DFT results

Calculations on Li11Sn4 (space group Pm-3m) with DFT (PBEsol) yield a density ρ of 3.33 g cm⁻³ and an electronic DOS g(E$_F$) of 0.41 per eV per atom.

Calculations on BaBe4O5 (space group Fmm2) with DFT (r2SCAN) yield a density ρ of 3.71 g cm⁻³ and a cohesive energy of the solid of 6.03 eV/atom.

Calculations on Ge1 H1 La1 Ru1 (space group P4/nmm) with DFT (r2SCAN) yield a density ρ of 7.51 g cm⁻³, an energy above the lowest-energy combination of other phases of -20 meV atom⁻¹, a cohesive energy of the solid of 4.87 eV/atom and an electronic DOS g(E$_F$) of 0.28 per eV per atom.

With DFT (r2SCAN), we obtain for Mo1 Re1 Rh2 (space group P4/mmm) a density ρ of 14.19 g cm⁻³, an energy above the lowest-energy combination of other phases of 77 meV atom⁻¹, a cohesive energy of the solid of 6.15 eV/atom and an electronic DOS g(E$_F$) of 0.78 per eV per atom.

With r2SCAN+rVV10, we obtain for C1 Cl1 Y1 (space group P2$_1$/c) a density ρ of 3.78 g cm⁻³, an energy above the lowest-energy combination of other phases of 56 meV atom⁻¹, a cohesive energy of the solid of 5.96 eV/atom and an electronic DOS g(E$_F$) of 0.21 per eV per atom.

Calculations on Li3PH(BH4) (space group Cm) with r2SCAN+rVV10 yield a density ρ of 1.08 g cm⁻³ and a cohesive energy of the solid of 3.07 eV/atom.

With HSE06+D3, we obtain for OsB2 (space group P63/mmc) a density ρ of 13.45 g cm⁻³ and an energy above the lowest-energy combination of other phases of 22 meV atom⁻¹. Experiment gives OsB2 (orthorhombic, Pmmn) a density of 12.83 g/cm³ (theoretical density).

Calculations on Ca3 La2 Te3 Zn4 (space group P$\bar{3}$m1) with DFT (r2SCAN) yield a density ρ of 5.18 g cm⁻³, a cohesive energy of the solid of 3.34 eV/atom and an electronic DOS g(E$_F$) of 0.424 per eV per atom.

With DFT (r2SCAN), we obtain for Ge1 I6 K2 O18 (space group P3) a density ρ of 4.23 g cm⁻³, an energy above the lowest-energy combination of other phases of 52 meV atom⁻¹ and a cohesive energy of the solid of 3.05 eV/atom.

Calculations on cubic elpasolite Cs$_2$KInCl$_6$ with rev-vdW-DF2 yield a density ρ of 3.23 g cm⁻³ and an energy above the lowest-energy combination of other phases of 5 meV atom⁻¹.

With DFT (r2SCAN), we obtain for Cu3 Na3 O2 Te1 (space group R$\bar{3}$m) a density ρ of 4.39 g cm⁻³, an energy above the lowest-energy combination of other phases of 321 meV atom⁻¹ and a cohesive energy of the solid of 3.22 eV/atom.

With DFT (r2SCAN), we obtain for Ba2 Bi1 Rh3 (space group R$\bar{3}$m) a density ρ of 9.62 g cm⁻³, an energy above the lowest-energy combination of other phases of 178 meV atom⁻¹, a cohesive energy of the solid of 4.14 eV/atom and an electronic DOS g(E$_F$) of 0.48 per eV per atom.

With rev-vdW-DF2, we obtain for Bi2 In1 P1 Se3 (space group P3m1) a density ρ of 6.66 g cm⁻³ and an energy above the lowest-energy combination of other phases of 35 meV atom⁻¹.

With DFT (r2SCAN), we obtain for Ba2CdBi (space group Fm-3m) a density ρ of 6.37 g cm⁻³, an energy above the lowest-energy combination of other phases of 134 meV atom⁻¹, a cohesive energy of the solid of 2.60 eV/atom and an electronic DOS g(E$_F$) of 0.96 per eV per atom.

Calculations on Ag1 Mo1 O3 (space group Pm$\bar{3}$m) with DFT (PBEsol) yield a density ρ of 7.19 g cm⁻³ and an electronic DOS g(E$_F$) of 0.23 per eV per atom.

Calculations on Ga1 I1 O1 (space group Pca2$_1$) with vdW-DF3-opt2 yield a density ρ of 4.90 g cm⁻³ and an energy above the lowest-energy combination of other phases of 34 meV atom⁻¹.

With DFT (r2SCAN), we obtain for B1 Na1 O6 Si2 (space group P4$_3$2$_1$2) a density ρ of 2.60 g cm⁻³, an energy above the lowest-energy combination of other phases of 28 meV atom⁻¹ and a cohesive energy of the solid of 6.15 eV/atom.

Calculations on B2 Co2 Cr1 W1 (space group Pmn2$_1$) with DFT (r2SCAN) yield a density ρ of 10.76 g cm⁻³, an energy above the lowest-energy combination of other phases of 44 meV atom⁻¹, a cohesive energy of the solid of 5.83 eV/atom and an electronic DOS g(E$_F$) of 0.53 per eV per atom.

With r2SCAN+rVV10, we obtain for As1 Br1 Hg2 (space group Pmma) a density ρ of 7.61 g cm⁻³ and a cohesive energy of the solid of 1.74 eV/atom.

With DFT (r2SCAN), we obtain for N7 Si5 (space group P$\bar{3}$) a density ρ of 3.24 g cm⁻³ and a cohesive energy of the solid of 5.94 eV/atom.

With r2SCAN+rVV10, we obtain for Br2 Cs1 In1 S1 (space group Pnma) a density ρ of 4.36 g cm⁻³, an energy above the lowest-energy combination of other phases of 34 meV atom⁻¹ and a cohesive energy of the solid of 3.25 eV/atom.

Calculations on LiP2 (space group C2/m) with DFT (r2SCAN) yield a density ρ of 2.08 g cm⁻³, an energy above the lowest-energy combination of other phases of 76 meV atom⁻¹ and a cohesive energy of the solid of 3.18 eV/atom.

Calculations on cubic ReO3 (space group Pm-3m) with DFT (r2SCAN) yield a density ρ of 7.39 g cm⁻³, an energy above the lowest-energy combination of other phases of -523 meV atom⁻¹ and an electronic DOS g(E$_F$) of 0.21 per eV per atom. Measurements on ReO3 (Pm-3m) find a density of 7.43 g/cm³.

With DFT (r2SCAN), we obtain for O4 P1 Sc1 (space group Cmcm) a density ρ of 3.64 g cm⁻³, an energy above the lowest-energy combination of other phases of 64 meV atom⁻¹ and a cohesive energy of the solid of 6.21 eV/atom. When O4 P1 Sc1 (pretulite, I41/amd) is measured, the density is 3.71 g/cm³ (calculated from X-ray cell).

With DFT (r2SCAN), we obtain for P1 Sb1 Se3 (space group P2$_1$/m) a density ρ of 4.79 g cm⁻³, an energy above the lowest-energy combination of other phases of 108 meV atom⁻¹, a cohesive energy of the solid of 2.80 eV/atom and an electronic DOS g(E$_F$) of 0.02 per eV per atom.

Calculations on La1 Pd1 Si3 (space group I4mm) with r2SCAN+rVV10 yield a density ρ of 6.00 g cm⁻³, an energy above the lowest-energy combination of other phases of -3 meV atom⁻¹, a cohesive energy of the solid of 5.37 eV/atom and an electronic DOS g(E$_F$) of 0.25 per eV per atom.

With DFT (r2SCAN), we obtain for Mg1 Mo1 N2 (space group P6$_3$/mmc) a density ρ of 6.38 g cm⁻³, an energy above the lowest-energy combination of other phases of -217 meV atom⁻¹ and a cohesive energy of the solid of 5.30 eV/atom.

With DFT (PBE), we obtain for Al3 Mn2 Th1 (space group P6/mmm) a density ρ of 6.62 g cm⁻³, an energy above the lowest-energy combination of other phases of 37 meV atom⁻¹, a cohesive energy of the solid of 4.36 eV/atom and an electronic DOS g(E$_F$) of 0.78 per eV per atom.

Calculations on Nd1 O4 Ta1 (space group P2$_1$/c) with DFT (PBEsol) yield a density ρ of 8.25 g cm⁻³.

Calculations on C1 N1 Sc1 Zr1 (space group P4/mmm) with DFT (r2SCAN) yield a density ρ of 5.49 g cm⁻³, a cohesive energy of the solid of 6.97 eV/atom and an electronic DOS g(E$_F$) of 0.131 per eV per atom.

With DFT (PBE), we obtain for Mg2NCl (space group R-3m) a density ρ of 2.84 g cm⁻³, an energy above the lowest-energy combination of other phases of 21 meV atom⁻¹ and a cohesive energy of the solid of 3.58 eV/atom.

Calculations on Al4 As3 Ge7 Si2 (space group P$\bar{4}$m2) with DFT (PBEsol) yield a density ρ of 4.13 g cm⁻³ and an electronic DOS g(E$_F$) of 0.11 per eV per atom.